clean (111) facet of Cu, reaction HfCpCl3 → HfCl3* + C5H5* (HfCpCl3 = trichloro(cyclopentadienyl)hafnium) at a full inhibitor layer of butanethiol (bound by BuSH → C4H9S* + ½ H2; 6.1 per nm²), 1.48 nm² supercell, gas pressure 10 Pa | transition-state theory on r2SCAN+rVV10 (remark: not checked against measurements; a surface atom is drawn up, over an unknown barrier; from a constrained structure, not a true saddle; its electronic state is in doubt; the final products' energy is unknown; with estimated vibrations) | log10 of net reaction events per site per second at 150 °C, disregarding competing reactions -54.1 | log10 of net reaction events per site per second at 250 °C, disregarding competing reactions -44.0 | log10 of net reaction events per site per second at 350 °C, disregarding competing reactions -37.2
methylated amorphous SiO2 (a model of SiOCH), with 2.8 Si-CH3 and 1.4 OH per nm², reaction O-H* + Si(nPr)Cl3 → O-Si(nPr)Cl2* + HCl (Si(nPr)Cl3 = trichloro(propyl)silane), 1.45 nm² cell, gas at 10 Pa | transition-state theory on rev-vdW-DF2//r2SCAN+rVV10 (remark: this method missed its lab check on sticking probabilities; one patch of a glass that a learned potential made; the slab may have a lower form) | log10 of net reaction events per site per second at 150 °C, disregarding competing reactions -8.7 | log10 of net reaction events per site per second at 250 °C, disregarding competing reactions -7.5 | log10 of net reaction events per site per second at 350 °C, disregarding competing reactions -6.7 | log10 of net reaction events per site per second at 450 °C, disregarding competing reactions -6.0
clean (110) facet of W, reaction [C5H4N]* + HfCp(NMe2)3 → NMe2* + [C5H4N]Hf(C5H5)(NMe2)2* (HfCp(NMe2)3 = (cyclopentadienyl)tris(dimethylamido)hafnium) at a full inhibitor layer of pyridine (bound by pyridine → C5H4N* + ½ H2; 4.7 per nm²), less one molecule per cell,, 1.48 nm² supercell, gas pressure 10 Pa | transition-state theory on optB88-vdW//r2SCAN+rVV10 (remark: not checked against measurements; a structure isn't fully relaxed; from a constrained structure, not a true saddle; the final products' energy is unknown; with estimated vibrations) | log10 of net reaction events per site per second at 150 °C, disregarding competing reactions -31.9 | log10 of net reaction events per site per second at 250 °C, disregarding competing reactions -27.2 | log10 of net reaction events per site per second at 350 °C, disregarding competing reactions -23.9
a-Si3N4 with an areal density of 4.3 per nm² for NH2 and 4.3 per nm² for NH, reaction N-H* + RuCpEt(CO)2 → N-RuEt(CO)2* + CpH (RuCpEt(CO)2 = dicarbonyl(cyclopentadienyl)(ethyl)ruthenium), 1.16 nm² supercell, gas pressure 10 Pa | transition-state theory on r2SCAN+rVV10 (remark: this method missed its lab check on sticking probabilities; a higher saddle may lie on the way; its edge-sharing tetrahedra may be unusually reactive; one patch of a glass that a learned potential made; the slab has a lower form) | log10 of net reaction events per site per second at 150 °C, disregarding competing reactions -11.4 | log10 of net reaction events per site per second at 250 °C, disregarding competing reactions -9.6 | log10 of net reaction events per site per second at 350 °C, disregarding competing reactions -8.3 | log10 of net reaction events per site per second at 450 °C, disregarding competing reactions -7.4
amorphous HfO2 with 6.7 OH/nm², reaction Ru(tmm)(CO)3 → Ru(tmm)(CO)2* + CO (Ru(tmm)(CO)3 = tricarbonyl(trimethylenemethane)ruthenium) at a full inhibitor layer of ethanol (bound by EtOH + OH* → C2H5O* + H2O; 5.9 per nm²), less one molecule per cell,, 1.19 nm² supercell, gas pressure 10 Pa | transition-state theory on ωB97M-V//r2SCAN+rVV10 (remark: not checked against measurements; one patch of a glass that a learned potential made; with estimated vibrations) | log10 of net reaction events per site per second at 150 °C, disregarding competing reactions -19.3 | log10 of net reaction events per site per second at 250 °C, disregarding competing reactions -15.7 | log10 of net reaction events per site per second at 350 °C, disregarding competing reactions -13.2
OH-covered Cu2O(100) (5.6 bridging OH per nm²), a model for native Cu oxide, reaction Ru(EtCp)2 → Ru(EtCp)* + EtCp* (Ru(EtCp)2 = bis(ethylcyclopentadienyl)ruthenium), 1.43 nm² supercell, gas pressure 10 Pa | transition-state theory on HSE06-D3(BJ)//r2SCAN+rVV10 (remark: r2SCAN+rVV10 missed its lab check on sticking probabilities; the product can fall back, so it assumes a further step that takes 1 s; the saddle may be that of another motion; with estimated vibrations) | log10 of net reaction events per site per second at 150 °C, disregarding competing reactions -38.1 | log10 of net reaction events per site per second at 250 °C, disregarding competing reactions -33.1 | log10 of net reaction events per site per second at 350 °C, disregarding competing reactions -30.0 | log10 of net reaction events per site per second at 450 °C, disregarding competing reactions -27.7
H-terminated Si(100)-(2×1), one H per surface dimer atom, reaction MoOF4 → MoOF3* + F* (opening one of the surface's Si-Si bonds), 1.18 nm² supercell, gas pressure 10 Pa | transition-state theory on rev-vdW-DF2//r2SCAN+rVV10 (remark: this method missed its lab check on sticking probabilities; a lower path may exist; a spin crossing wasn't calculated; a structure isn't fully relaxed; an electron probably moves on adsorption; the product can fall back, so it assumes a further step that takes 1 s; with estimated vibrations) | log10 of net reaction events per site per second at 150 °C, disregarding competing reactions -10.4 | log10 of net reaction events per site per second at 250 °C, disregarding competing reactions -9.8 | log10 of net reaction events per site per second at 350 °C, disregarding competing reactions -10.3 | log10 of net reaction events per site per second at 450 °C, disregarding competing reactions -10.6
hydroxylated (-111) surface of monoclinic ZrO2, with 4.5 bridging OH groups per nm², reaction O-H* + Ru(tmm)(CO)3 → O-Ru(CO)3(tmm·H)* (Ru(tmm)(CO)3 = tricarbonyl(trimethylenemethane)ruthenium) at a full inhibitor layer of butanal (bound by butanal + H* → C4H9O*; 3.0 per nm²), less one molecule per cell,, 1.33 nm² supercell, gas pressure 10 Pa | transition-state theory on rev-vdW-DF2//r2SCAN+rVV10 (remark: not checked against measurements; from a constrained structure, not a true saddle; the product can fall back, so it assumes a further step that takes 1 s; the true top may be higher; with estimated vibrations) | log10 of net reaction events per site per second at 150 °C, disregarding competing reactions -10.2 | log10 of net reaction events per site per second at 250 °C, disregarding competing reactions -10.8 | log10 of net reaction events per site per second at 350 °C, disregarding competing reactions -11.2
H-terminated Si0.5Ge0.5(100)-(2×1) (one H per dimer atom), reaction Si2H6 → SiH2(SiH3)* + H* (opening one of the surface's Si-Ge bonds), 1.22 nm² supercell, gas pressure 10 Pa | transition-state theory on rev-vdW-DF2//r2SCAN+rVV10 (remark: this method missed its lab check on sticking probabilities; one random arrangement of the alloy; with estimated vibrations) | log10 of net reaction events per site per second at 150 °C, disregarding competing reactions -17.3 | log10 of net reaction events per site per second at 250 °C, disregarding competing reactions -13.7 | log10 of net reaction events per site per second at 350 °C, disregarding competing reactions -11.3 | log10 of net reaction events per site per second at 450 °C, disregarding competing reactions -9.7
clean (0001) facet of Ru, reaction C2H3O2* → CH3* + CO2 at a full inhibitor layer of acetic acid (bound by AcOH → C2H3O2* + ½ H2; 7.6 per nm²), lateral cell area: 1.57 nm² | transition-state theory on optB88-vdW//r2SCAN+rVV10 (remark: r2SCAN+rVV10 missed its lab check on layers' densities and losses; faster ways of decomposing weren't searched; other bonds change too; with estimated vibrations) | log10 of net reaction events per site per second at 150 °C, disregarding competing reactions -24.9 | log10 of net reaction events per site per second at 250 °C, disregarding competing reactions -17.6 | log10 of net reaction events per site per second at 350 °C, disregarding competing reactions -12.7 | log10 of net reaction events per site per second at 450 °C, disregarding competing reactions -9.1
amorphous Al2O3 with 7.2 OH/nm², reaction O-H* + Mo(NtBu)2(NMe2)2 → O-Mo(NtBu)2(NMe2)* + HNMe2 (Mo(NtBu)2(NMe2)2 = bis(tert-butylimido)bis(dimethylamido)molybdenum) at a full inhibitor layer of aniline (bound by aniline + OH* → C6H6N* + H2O; 4.5 per nm²), 1.11 nm² supercell, gas pressure 10 Pa | transition-state theory on optB88-vdW//r2SCAN+rVV10 (remark: not checked against measurements; a surface atom is drawn up, over an unknown barrier; crowded by its periodic images; from a constrained structure, not a true saddle; one patch of a glass that a learned potential made; the final products' energy is unknown; the slab has a lower form; with estimated vibrations) | log10 of net reaction events per site per second at 150 °C, disregarding competing reactions -122.0 | log10 of net reaction events per site per second at 250 °C, disregarding competing reactions -99.8 | log10 of net reaction events per site per second at 350 °C, disregarding competing reactions -84.7
Co native oxide surface model: wurtzite CoO(0001), 5.7 OH/nm², all bridging, reaction [C5H7O2]* + MoCl5 → Cl* + [C5H7O2]MoCl4* at a full inhibitor layer of acetylacetone (enol) (bound by Hacac + OH* → C5H7O2* + H2O; 2.8 per nm²), less one molecule per cell,, 1.40 nm² supercell, gas pressure 10 Pa | transition-state theory on HSE06-D3(BJ)//r2SCAN+rVV10 (remark: not checked against measurements; in the adsorbed product the ligand only bridges to the surface; its electronic state is in doubt; other bonds change too; the product can fall back, so it assumes a further step that takes 1 s; with estimated vibrations) | log10 of net reaction events per site per second at 250 °C, disregarding competing reactions -21.2 | log10 of net reaction events per site per second at 400 °C, disregarding competing reactions -16.4 | log10 of net reaction events per site per second at 550 °C, disregarding competing reactions -13.3